Simulation summary

NTe2O7 (space group Pnma); HSE06; calculated gap of one spin 4.58 eV